We ran LAK on r²SCAN geometries on an O atom (bonded to 4 In at 2.11 to 2.27 Å) in amorphous In-Zn-O with In:Zn = 1:1 (quenched, defect-free, sample ID 7) (remark: such values missed their lab check; a learned potential made the glass; the sign means little, as η is near 1) and found that its electric quadrupole coupling constant C_Q of the O-17 nucleus is 1.47 MHz.
When a pair made of interstitial carbon and an oxygen interstitial in 4H-SiC (4H polytype, charge -1, Cs symmetry, local vibrational mode: the 2nd highest of 5 found about its light atoms) is calculated with r2SCAN meta-GGA, the harmonic isotopic shift Δν relative to ¹²C on ¹³C labeling of the defect's C atom is -8.6 cm^-1, the harmonic ¹⁶O → ¹⁸O isotope shift for the defect O atom is -1.5 cm^-1 and the Δω$_{harm}$ (¹²C→¹³C, one C at 1.41 Å from defect C) is -26.1 cm^-1.
We ran HSE06 ΔSCF on r²SCAN+rVV10 geometries on a C atom (in CH3; bonded to 3 H, and to Si of the surface) of reacted GaMe3 (split into C2H6ClGa (with Cl from the slab, with no bond to the surface) and CH3 (on Si)) on Cl-terminated α-cristobalite SiO$_{2}$(101) (4.9 Cl/nm²) (surface coverage 0.61 nm⁻²) (remark: not checked against measurements; other products may be lower) and found that its chemical shift ΔE$_{b}$ of the C 1s core level relative to C with 3 H and one Ga as bonded neighbours in an isolated Ga(CH3)3 molecule is 0.07 eV.
When the first transition state in the wet etching of AlN by F⁻(aq), modeled as Al-N bond breaking in the AlF$_{2}$(H$_{2}$O)-NHAl(OH)$_{2}$(H$_{2}$O) cluster (3 further explicit waters, etchant at 1 mol/L, a path on which the metal first binds the new group; at this point: Al-F forms and 2 H transfers) is calculated with B3LYP-D4/C-PCM, the Al–N(leaving group) distance is 1.908 angstrom, the imaginary-mode frequency ν$_{i}$ (magnitude) is 110 cm^-1, the incipient Al–F bond length is 2.454 angstrom and the angle between the forming bond and the leaving-group bond is 78 degrees.
When the reaction Ta-O + H2S → Ta-SH + H-O of one molecule with one Ta-O bond in amorphous Ta2O5 (at one 1.94 Å bond picked for a low product, with the attacked Ta bonded to 6 O, and the leaving O to 2 Ta at an angle of 133° to the bond, in the product) is calculated with r²SCAN+rVV10 (remark: a learned potential made the glass; other bonds change too; the attacked bond doesn't fully break), the r(Ta_attacked–O_leaving) is 2.22 angstrom, the internuclear distance r between the attacked tantalum and the sulfur of the attacking molecule is 2.69 angstrom, the separation of the migrating hydrogen from the molecule-derived sulfur is 4.36 angstrom and the d(O_leaving–H_transferred) is 0.98 angstrom.
We ran r²SCAN ΔSCF on r²SCAN+rVV10 geometries on an O atom (in a molecule with no bond to the surface; bonded to H and C; accepting an H bond from N, donating an H bond to N) of intact adsorbed acetic acid on a-Si$_{3}$N$_{4}$ surface at coverages of 4.3 nm⁻² for NH$_{2}$ and 4.3 nm⁻² for NH (surface coverage 0.86 nm⁻²) (remark: its lab check passed, but had no case like this; one small patch, and a learned potential made the glass; the surface is metastable, as it has a lower form) and found that its O 1s binding energy (referenced to the vacuum level of the adsorbate-free surface, calibrated to one measured line) is 536.91 eV.
When gaseous AlMe2(vinyl) (name: dimethyl(vinyl)aluminium) is calculated with G0W0@ωB97X-D3(BJ)//ωB97X-D3(BJ), the negative of the energy of occupied level 1 relative to vacuum, counted from the highest, degenerate levels grouped is 10.2 eV.
We ran HSE06-D3(BJ)//r²SCAN+rVV10 with a ωB97M-V cluster correction on the reaction O-H* + Ta(NMe2)5 → O-Ta(NMe2)4* + HNMe2 (first ligand exchange) on Ge(100) (2×1) dimer surface, one OH and one H per dimer, OH on the same-side atom of successive dimers (surface cell area 1.28 nm²) (remark: not checked against measurements) and found that its E$_{ads}$ of the unreacted molecule (negative = bound) is -1.16 eV, its reaction energy with both reactants and products at infinite separation is -1.42 eV, its reaction energy ΔE, separated reactants → adsorbed products (before desorption) is -2.46 eV and its energy of desorption of the gaseous product is 1.04 eV.
We ran DFT-LDA on rutile TiO2 with 1 Mg for Ti and 2 Sb for Ti in 16 formula units (lowest arrangement found, stress-free, space group Fmm2, the ideal rutile cell's axes a ≤ b) (remark: not checked against measurements; the rutile cell can't hold a distortion that may lower it) and found that its lattice parameter along the a axis is 4.574 angstrom, its lattice parameter b is 4.574 angstrom, its c-axis lattice constant is 2.949 angstrom, its volume per formula unit is 30.85 Å3 and its largest deviation of α, β or γ from 90° is 0.1 degrees.
When Co(iPr-amd)2 adsorbed on Si-terminated CoSi2(111) precovered with 4.0 I per nm² (1.49 nm² cell, iPr-amd: N,N'-diisopropylacetamidinate) is calculated with RPBE//rev-vdW-DF2 (remark: the same calculation in rev-vdW-DF2 missed its lab check on clean surfaces; may be bound too weakly, as this method favours another spin), the adsorption energy (negative values indicate binding) is 0.89 eV.
We ran PBEsol on HSE06 geometries on an O vacancy (charge +1; spin moment 1 μB; 0.7 Å into the monoclinic HfO2 from the interface; nearest its centre are Hf at 1.9 Å, Hf at 1.9 Å and O at 2.3 Å) in a stack of m-HfO$_{2}$(001) on a-SiO$_{2}$ (remark: atoms' shifts narrowly missed their lab check; one small model of the interface) and found that its defect-induced initial-state Hf 4f binding-energy shift averaged over 2 atoms 1.9 Å from the defect center is 0.79 eV, its defect-induced initial-state O 1s core-level shift for one atom 2.3 Å from the defect center is 0.89 eV, its defect-induced initial-state O 1s core-level shift for one atom 2.4 Å from the defect center is 0.59 eV, its defect-induced initial-state O 1s core-level shift averaged over 2 atoms at 2.7 Å from the defect centre, 3rd highest of the 3 groups at that distance is 0.42 eV, its change in O 1s binding energy on introducing the defect (initial-state model, single-atom value, 2nd highest among 3 kinds of site 2.7 Å from the defect centre) is 0.47 eV and its initial-state ΔBE(O 1s) due to the defect (single atom, highest ΔBE of 3 site types 2.7 Å from defect center) is 0.60 eV.
When the removal of one surface atom as WCl5(g) on (110) face of W carrying half a monolayer of O adatoms in threefold hollows with 2×1 periodicity, following adsorptive uptake of 10.6 Cl per nm² (surface unit cell of 1.13 nm²) is calculated with r²SCAN+rVV10 (remark: not checked against measurements; a rebuilt layer, which a real surface needn't reach; an upper bound), the ΔE$_{rem}$ (minimum over sites found, any ligands supplied by the surface) is 0.00 eV.
We ran r²SCAN+rVV10 on the etch step H2O2(g) → H2O (near the surface, with no covalent bond to it) + O (on a further Si), with the surface's Si-Si parted, and Si-H formed (the first reaction of H2O2 near the Si-Si back bond of (*Si)3Si(OH)) on Si(111), with one H on each top Si atom (1.15 nm² cell) (remark: not checked against measurements) and found that its adsorption energy ΔE$_{ads}$ of the unreacted species (more negative = more strongly bound) is -0.46 eV and its product energy minus the sum of the isolated reactant energies is -3.29 eV.
We ran LAK on r²SCAN geometries on an O atom (bonded to 1 In, 1 Ga and 2 Zn; 3.76 Å from the defect) at interstitial H (charge +1; as a hydroxyl; nearest metals Ga at 2.4 Å, Zn at 2.5 Å, Ga at 3.2 Å, Ga at 3.3 Å and In at 3.4 Å) in a-InGaZnO$_{4}$ (cooling rate 270 K/ps) (remark: such values missed their lab check; a learned potential made the glass) and found that its electric quadrupole coupling constant C_Q of the O-17 nucleus is 2.36 MHz.
When ZnO (P63mc) with V on 6.25% of the Zn sites (2.6×10²¹ cm⁻³) (periodic array of neutral dopants, at the undoped r2SCAN lattice, no spin-orbit coupling) is calculated with HSE06 on r²SCAN geometries (remark: this method missed its lab check), the theoretical doping-induced band gap change between the host-like band edges is -0.184 eV.
When a Zn atom (bonded to 4 O; to 3 O without the defect; 2.45 Å from the defect) at interstitial H (charge -1; as a hydroxyl; nearest metals Zn at 2.3 Å, Zn at 2.4 Å, Zn at 2.5 Å, Ga at 2.5 Å and Zn at 2.7 Å) in amorphous Ga-Zn oxide (Ga:Zn = 1:5) is calculated with r2SCAN meta-GGA (remark: not checked against measurements; a learned potential made the glass; metals trap two of the electrons, and in HSE06 such forms are almost never as stable as charge +1; includes a lasting rearrangement of the glass; without the cell's charged background, about 0.2 eV higher per unit of positive charge; with the core hole its sign may differ), the initial-state Zn 1s core-level binding energy shift relative to the Zn average in the defect-free film is 0.16 eV and the initial-state zinc 1s core-electron binding energy minus that of the same atom without the defect is -0.48 eV.
When interstitial Cr in BiSbTe3 (space group P2/m) (an ordered alloy) is calculated with DD-RSH-CAM (remark: an unsure finite-size correction; a lower state may be missing; spin-orbit coupling matters here, and is left out; less sure for a partly filled d or f shell; a charge may not be stable; this method missed its lab check), the (2+/1+) CTL above the VBM is 0.28 eV and the (2+/1+) CTL below the CBM is 0.19 eV.
When a Ga atom (bonded to 4 O; 3.77 Å from the defect) at an O vacancy holding one H (charge +1; as H on metal; the missing O was bonded to 2 In and 1 Ga; nearest metals Ga at 1.8 Å, In at 2.2 Å, In at 2.3 Å, In at 3.6 Å and Ga at 3.7 Å) in amorphous In-Ga-Zn oxide (In:Ga:Zn = 3:2:1) is calculated with LAK on r²SCAN geometries (remark: such values missed their lab check; a learned potential made the glass), the ⁷¹Ga quadrupolar coupling constant C_Q is 6.2 MHz.
We ran CCSD(T)//ωB97X-D3(BJ) on the gas-phase reaction TaI$_{5}$ + HBr → TaBrI$_{4}$ + HI (remark: the same calculation in ωB97M-V missed its lab check on transition metals' reaction enthalpies) and found that its ΔH$_{rxn}$ at 298 K is -9.8 kJ/mol.
When the metal atom (of those within 4 Å) whose 1s level changes most at an O vacancy (charge +2) in amorphous Ga-Zn-O with Ga:Zn = 1:1 is calculated with r²SCAN ΔSCF (remark: not checked against measurements; a learned potential made the glass; some sites include a lasting rearrangement of the glass), the dispersion (1 s.d.) of gallium 2p core-level shifts among the 9 such sites occupied by gallium is 0.25 eV.
We ran r2SCAN meta-GGA on bromine diffusing interstitially in tetragonal TiAlN$_{2}$ (space group No. 141) (in its equilibrium configuration Br kicks out a host N atom and occupies its site) (remark: not checked against measurements; the small cell strains the interstitial, raising its energy; the small cell strains the saddle, raising its energy; a lower path may have been missed; by separate channels that join only at a higher energy) and found that its classical (001) in-plane migration barrier (no ZPE) is 4.10 eV and its ZPE-corrected diffusion barrier in the (001) plane is 4.09 eV.
When Co at the Rh(111)/TiN(001) coincidence interface (solute coverage 1 atom per 1.00 nm², 16:11 coincidence cell, 4.3° rotation, TiN strained 2.4% and -0.8%) is calculated with r2SCAN meta-GGA (remark: not checked against measurements; an idealized interface, with no sites tried inside the TiN; the host has moments that may be an artifact), the free-surface segregation energy of a solute from a substitutional site in bulk Rh to the TiN fracture surface (negative if bound) is 2.37 eV.
When nitrogen diffusing interstitially in cubic NbC (space group No. 225) is calculated with RPBE on rescaled r²SCAN geometries (remark: not checked against measurements; the barrier differs much at the rougher settings that chose the path), the migration energy for three-dimensional diffusion excluding zero-point energy is 1.02 eV and the migration energy E$_{m}$ for three-dimensional diffusion including r2SCAN ZPE is 1.00 eV.
When the aqueous cleavage of the Si-N bond of Si(OH)3-NHSi(NH2)3 (a cluster model of silicon nitride) by HF (3 further explicit waters, etchant at 1 mol/L, associative path) is calculated with PBE0-D3(BJ)/SMD//B3LYP-D4 (remark: this method missed its lab check; the change with temperature is unreliable; ωB97M-V's Si-N barriers are far below those from measured etch rates), the log10(k$_{Eyring}$/s⁻¹) per bond at 80 °C with 1 mol/L etchant is 4.5.